First-principles data

According to transition-state theory on HSE06-D3(BJ)//r2SCAN+rVV10, aniline adsorbed on Cl-terminated α-cristobalite SiO2(101) (4.9 Cl/nm²) (slab cell with a surface area of 1.63 nm²) (remark: not checked against measurements) has a log10 of the rate constant for non-dissociative desorption in s⁻¹ at 150 °C of 11.9 and a log10 of the rate constant for non-dissociative desorption in s⁻¹ at 250 °C of 12.8.

At the transition-state theory on optB88-vdW//r2SCAN+rVV10 level, tricarbonyl(1,3-cyclohexadiene)ruthenium adsorbed on a full inhibitor layer of butanethiol (bound by BuSH → C4H9S* + ½ H2; 5.7 per nm²), less one molecule per cell, on bare Ru(0001) (1.57 nm² cell) (remark: not checked against measurements; with estimated vibrations) shows a log10 of the rate constant for non-dissociative desorption in s⁻¹ at 150 °C of 11.6 and a log10 of the rate constant for non-dissociative desorption in s⁻¹ at 250 °C of 12.8.

According to transition-state theory on optB88-vdW//r2SCAN+rVV10, tetrakis(dimethylamido)hafnium adsorbed on a full inhibitor layer of butylphosphonic acid (bound by BuPO3H2 → PC4H10O3* + ½ H2; 5.4 per nm²), less one molecule per cell, on bare W(110) (1.48 nm² cell) (remark: not checked against measurements; the reference layer relaxed to a lower form; with estimated vibrations) has a log10 of the rate constant for non-dissociative desorption in s⁻¹ at 150 °C of 9.7, a log10 of the rate constant for non-dissociative desorption in s⁻¹ at 250 °C of 11.5 and a log10 of the rate constant for non-dissociative desorption in s⁻¹ at 350 °C of 12.7.

At the transition-state theory on optB88-vdW//r2SCAN+rVV10 level, tricarbonyl(trimethylenemethane)ruthenium adsorbed on a full inhibitor layer of benzenethiol (bound by PhSH → C6H5S* + ½ H2; 5.4 per nm²), less one molecule per cell, on bare Cu(111) surface (slab cell with a surface area of 1.48 nm²) (remark: not checked against measurements; with estimated vibrations) shows a log10 of the rate constant for non-dissociative desorption in s⁻¹ at 150 °C of 12.3.

At the transition-state theory on optB88-vdW//r2SCAN+rVV10 level, tricarbonyl(trimethylenemethane)ruthenium adsorbed on a full inhibitor layer of hexafluoroacetylacetone (enol) (bound by Hhfac + NH2* → C5HO2F6* + NH3; 1.7 per nm²) on amorphous Si3N4 surface with 4.3 NH2 nm⁻² and 4.3 NH nm⁻² (slab cell with a surface area of 1.16 nm²) (remark: not checked against measurements; one patch of a glass that a learned potential made; the slab has a lower form; with estimated vibrations) shows a log10 of the rate constant for non-dissociative desorption in s⁻¹ at 150 °C of 10.7, a log10 of the rate constant for non-dissociative desorption in s⁻¹ at 250 °C of 12.0 and a log10 of the rate constant for non-dissociative desorption in s⁻¹ at 350 °C of 12.9.

At the transition-state theory on r2SCAN+rVV10 level, H2 adsorbed on a full inhibitor layer of HCOOH (bound by HCOOH + OH* → CHO2* + H2O; 4.5 per nm²) on amorphous Al2O3 with 7.2 OH per nm² (1.11 nm² cell) (remark: this method missed its lab check on layers' densities and losses; one patch of a glass that a learned potential made; the slab has a lower form) shows a log10 of the rate constant for non-dissociative desorption in s⁻¹ at 350 °C of 13.0 and a log10 of the rate constant for non-dissociative desorption in s⁻¹ at 450 °C of 13.0.

At the transition-state theory on HSE06-D3(BJ)//r2SCAN+rVV10 level, MoO2Cl2 adsorbed on a full inhibitor layer of ethanol (bound by EtOH + OH* → C2H5O* + H2O; 5.9 per nm²) on a-HfO2 with an OH site density of 6.7 sites/nm² (slab cell with a surface area of 1.19 nm²) (remark: not checked against measurements; one patch of a glass that a learned potential made; with estimated vibrations) shows a log10 of the rate constant for non-dissociative desorption in s⁻¹ at 250 °C of 10.7, a log10 of the rate constant for non-dissociative desorption in s⁻¹ at 400 °C of 12.0 and a log10 of the rate constant for non-dissociative desorption in s⁻¹ at 550 °C of 12.8.

According to transition-state theory on rev-vdW-DF2//r2SCAN+rVV10, MoO2Br2 adsorbed on a full inhibitor layer of acetic acid (bound by AcOH → C2H3O2* + ½ H2; 5.6 per nm²) on clean TiN(100) (slab cell with a surface area of 1.78 nm²) (remark: not checked against measurements; the adsorbed precursor is ionized, so this holds only at about one per cell; with estimated vibrations) has a log10 of the rate constant for non-dissociative desorption in s⁻¹ at 250 °C of 12.1.